Simulation summary

Compound	Case	Functional	new H-O bond length in the product [Å]	new O-Ga bond length in the product [Å]
β-Ga2O3(010) without adsorbates	reaction H2O → OH* + H* (dissociative adsorption), surface cell area 1.37 nm²	r²SCAN+rVV10	1.02	1.84